First-principles data

With WC, we obtain for cubic ordered Sc0.25Al0.75N [#215] a theoretical Eg (direct) of 3.635 eV.
Calculations on tetragonal ordered PbS0.25Se0.75 [#123] with DFT-PBEsol (remark: doubtful: the gap is so narrow that the bands may be crossed or inverted) yield a theoretical band gap of 0.12 eV.
With PET-OMat-S (machine-learned potential), we obtain for tetragonal Pt3Zn2Al [#123] a ΔHf of -0.73 eV per atom.
With PBEsol+D3, we obtain for trigonal tellurium [#152] (+1.5% biaxial strain in the (0001) plane, other dimensions held) a frequency of the lowest Γ-point optical mode (negative values denote imaginary frequencies) of 84.66 1/cm.
Calculations on defect chalcopyrite cadmium gallium selenide [#82] (+2% biaxial strain in the (110) plane) with GLLB-SC yield a hole effective mass (harmonic mean over directions) of 0.394 m_e.
With PBE+D3, we obtain for rhombohedral AgNaCl2 [#166] a volume per atom of 22.1 Å³/atom.
With r2SCAN+rVV10, we obtain for ZnCdGeO3 [P4mm] a ΔHf of -0.99 eV per atom.
Calculations on orthorhombic ordered Cd0.2Mg0.8S0.2Se0.8 [#44] with DFT-PBEsol yield a volume per atom of 26.3 Å³/atom.